First-principles data

r²SCAN on HSE06 geometries run on m-zirconia, Cl–O complex (Cl_O–Oᵢ), charge -2, spin 1/2, on the O site with 3 Zr at a mean 2.09 Å, about C1 symmetry, nucleus: Zr with 6 O at 2.11 to 2.28 Å and 1 Cl at 2.48 Å, with the most spin (remark: not checked against measurements) finished: quadrupolar coupling constant of ⁹¹Zr = -25.2 MHz